Computed values

Compound & Case & Method & Remark & Result \\
\hline
amorphous In-Ga-Zn oxide (In:Ga:Zn = 2:1:1) & O atom (bonded to 2 In, 1 Ga and 1 Zn at 1.88 to 2.17 Å), defect-free, quenched sample 1 & r2SCAN with semicore states & such values missed their lab check; a learned potential made the glass & C_Q(¹⁷O) -3.56 MHz \\
amorphous indium gallium zinc oxide with an atomic ratio of In:Ga:Zn = 1:1:2 & O atom (bonded to 2 In and 2 Zn; 2.81 Å from the defect) at interstitial H (charge -1; as H on metal; nearest metals Zn at 1.7 Å, In at 2.0 Å, Zn at 2.5 Å, Ga at 3.1 Å and Zn at 3.1 Å) & r²SCAN & such values missed their lab check; a learned potential made the glass; usually not the lowest form at this charge & C_Q(¹⁷O) 0.85 MHz; quadrupolar asymmetry parameter η$_Q$ 0.86 \\
amorphous indium gallium zinc oxide with an atomic ratio of In:Ga:Zn = 5:1:3 & O atom (bonded to 3 In and 1 Zn; 2.69 Å from the defect) at interstitial H (charge +1; as a hydroxyl; nearest metals Zn at 2.4 Å, In at 2.5 Å, In at 2.8 Å, In at 3.0 Å and In at 3.1 Å) & HSE06 on r2SCAN geometries & such values missed their lab check; a learned potential made the glass & C_Q(¹⁷O) 2.11 MHz \\
amorphous form of In$_2$O$_3$ & O atom (bonded to 4 In; 3.98 Å from the defect) at interstitial H (charge -1; as a hydroxyl; nearest metals In at 2.6 Å, In at 2.7 Å, In at 3.0 Å, In at 3.2 Å and In at 3.2 Å) & LAK on r2SCAN geometries & such values missed their lab check; a learned potential made the glass; it may ionize in a larger cell; metals trap two of the electrons, and in HSE06 such forms are almost never as stable as charge +1; includes a lasting rearrangement of the glass; the sign means little, as η is near 1 & C_Q(¹⁷O) 1.18 MHz \\
amorphous indium gallium zinc oxide with an atomic ratio of In:Ga:Zn = 2:1:2 & O atom (bonded to 3 In; 2.96 Å from the defect) at an O vacancy holding two H (charge 0; as two H on metals; the missing O was bonded to 2 In, 1 Ga and 1 Zn; nearest metals Zn at 1.9 Å, In at 2.2 Å, Ga at 2.3 Å, In at 2.6 Å and Zn at 3.1 Å) & LAK on r2SCAN geometries & such values missed their lab check; a learned potential made the glass; includes a lasting rearrangement of the glass & C_Q(¹⁷O) 5.14 MHz \\
InGaZnO$_4$ (amorphous, quench rate = 270 K/ps) & O atom (bonded to 1 In, 1 Ga and 1 Zn; 3.12 Å from the defect) at an O vacancy holding one H (charge -1; as H on metal; the missing O was bonded to 1 In and 2 Ga; nearest metals Ga at 1.7 Å, Ga at 1.8 Å, In at 2.5 Å, Ga at 3.4 Å and Zn at 3.4 Å) & LAK on r2SCAN geometries & such values missed their lab check; a learned potential made the glass; metals trap two of the electrons, and in HSE06 such forms are almost never as stable as charge +1; includes a lasting rearrangement of the glass & C_Q(¹⁷O) 4.29 MHz \\
a-InZnO (In:Zn = 1:1) & O atom (bonded to 2 In and 2 Zn at 1.95 to 2.23 Å), melt-quench model no. 3, without defects & r2SCAN with semicore states & such values missed their lab check; a learned potential made the glass & C_Q(¹⁷O) -2.32 MHz \\
amorphous In-Ga oxide (In:Ga = 1:5) & O atom (bonded to 3 Ga; 2.75 Å from the defect) at an O vacancy holding one H (charge +1; as H on metal; the missing O was bonded to 3 Ga; nearest metals Ga at 1.8 Å, Ga at 2.2 Å, Ga at 2.3 Å, Ga at 2.8 Å and Ga at 3.4 Å) & r²SCAN & such values missed their lab check; a learned potential made the glass & C_Q(¹⁷O) 5.89 MHz; quadrupolar asymmetry parameter η$_Q$ 0.15 \\
a-InZnO (In:Zn = 1:3) & O atom (bonded to 1 In and 3 Zn; to 1 In and 4 Zn without the defect; 3.10 Å from the defect) at an O vacancy (charge +2; the missing O was bonded to 3 In and 1 Zn; nearest metals Zn at 1.7 Å, In at 2.6 Å, In at 2.7 Å, In at 2.8 Å and Zn at 3.2 Å) & r²SCAN & such values missed their lab check; a learned potential made the glass; includes a lasting rearrangement of the glass & C_Q(¹⁷O) 1.26 MHz; quadrupolar asymmetry parameter η$_Q$ 0.58 \\
amorphous form of Ga$_2$O$_3$ & O atom (bonded to 3 Ga at 1.88 to 1.99 Å), melt-quench model no. 1, without defects & HSE06 on r2SCAN geometries & such values missed their lab check; a learned potential made the glass & C_Q(¹⁷O) -3.35 MHz \\
a-InZnO (In:Zn = 2:1) & O atom (bonded to 3 In and 1 Zn at 1.94 to 2.29 Å), melt-quench model no. 1, without defects & LAK on r2SCAN geometries & such values missed their lab check; a learned potential made the glass & C_Q(¹⁷O) -2.20 MHz \\
amorphous indium gallium zinc oxide with an atomic ratio of In:Ga:Zn = 1:4:1 & O atom (bonded to 2 Ga and 1 Zn; 3.26 Å from the defect) at interstitial H (charge +1; as a hydroxyl; nearest metals In at 2.4 Å, Ga at 2.5 Å, Ga at 2.6 Å, Ga at 2.8 Å and Ga at 3.0 Å) & r²SCAN & such values missed their lab check; a learned potential made the glass & C_Q(¹⁷O) 5.53 MHz; quadrupolar asymmetry parameter η$_Q$ 0.39 \\
amorphous indium gallium zinc oxide with an atomic ratio of In:Ga:Zn = 4:2:3 & O atom (bonded to 2 In and 2 Zn; 3.64 Å from the defect) at interstitial H (charge +1; as a hydroxyl; nearest metals Zn at 2.5 Å, In at 2.6 Å, Ga at 2.6 Å, In at 3.3 Å and Ga at 3.4 Å) & r²SCAN & such values missed their lab check; a learned potential made the glass; includes a lasting rearrangement of the glass & C_Q(¹⁷O) -2.60 MHz; quadrupolar asymmetry parameter η$_Q$ 0.08 \\
amorphous In-Ga-Zn oxide (In:Ga:Zn = 1:3:2) & O atom (bonded to 1 In, 1 Ga and 1 Zn; 2.97 Å from the defect) at an O vacancy holding one H (charge -1; as H on metal; the missing O was bonded to 2 In and 1 Ga; nearest metals In at 1.4 Å, In at 1.8 Å, Ga at 2.3 Å, Zn at 3.4 Å and Zn at 3.4 Å) & r²SCAN & such values missed their lab check; a learned potential made the glass; metals trap two of the electrons, and in HSE06 such forms are almost never as stable as charge +1 & C_Q(¹⁷O) 4.45 MHz; quadrupolar asymmetry parameter η$_Q$ 0.67 \\
amorphous indium gallium zinc oxide with an atomic ratio of In:Ga:Zn = 3:1:1 & O atom (bonded to 2 In, 1 Ga and 1 Zn; 3.39 Å from the defect) at an O vacancy (charge 0; the missing O was bonded to 3 In; nearest metals In at 1.9 Å, In at 1.9 Å, In at 2.0 Å, Ga at 3.5 Å and In at 3.8 Å) & HSE06 on r2SCAN geometries & such values missed their lab check; a learned potential made the glass & C_Q(¹⁷O) 2.95 MHz \\
amorphous In-Ga-Zn oxide (In:Ga:Zn = 3:1:2) & O atom (bonded to 2 In and 1 Ga; 2.73 Å from the defect) at interstitial H (charge -1; as H on metal; nearest metals Zn at 1.7 Å, Ga at 1.8 Å, In at 2.6 Å, Ga at 3.2 Å and Zn at 3.2 Å) & r²SCAN & such values missed their lab check; a learned potential made the glass; usually not the lowest form at this charge & C_Q(¹⁷O) 3.29 MHz; quadrupolar asymmetry parameter η$_Q$ 0.49 \\
amorphous indium gallium zinc oxide with an atomic ratio of In:Ga:Zn = 1:2:1 & O atom (bonded to 3 Ga; 3.89 Å from the defect) at interstitial H (charge +1; as a hydroxyl; nearest metals Zn at 2.4 Å, Zn at 2.5 Å, Zn at 2.7 Å, Ga at 3.1 Å and Ga at 3.1 Å) & r²SCAN & such values missed their lab check; a learned potential made the glass & C_Q(¹⁷O) 5.91 MHz; quadrupolar asymmetry parameter η$_Q$ 0.16 \\
a-InGaO (In:Ga = 3:1) & O atom (bonded to 4 In at 2.08 to 2.65 Å), melt-quench model no. 1, without defects & LAK on r2SCAN geometries & such values missed their lab check; a learned potential made the glass & C_Q(¹⁷O) 2.67 MHz \\
a-InZnO (In:Zn = 1:5) & O atom (bonded to 2 In and 2 Zn; 3.23 Å from the defect) at interstitial H (charge -1; as H on metal; nearest metals Zn at 1.7 Å, Zn at 1.7 Å, In at 2.7 Å, In at 3.0 Å and Zn at 3.0 Å) & r²SCAN & such values missed their lab check; a learned potential made the glass; usually not the lowest form at this charge & C_Q(¹⁷O) -2.31 MHz; quadrupolar asymmetry parameter η$_Q$ 0.53 \\
amorphous indium gallium zinc oxide with an atomic ratio of In:Ga:Zn = 2:2:1 & O atom (bonded to 1 In, 2 Ga and 1 Zn at 1.85 to 2.35 Å), melt-quench model no. 1, without defects & HSE06 on r2SCAN geometries & such values missed their lab check; a learned potential made the glass & C_Q(¹⁷O) 2.47 MHz \\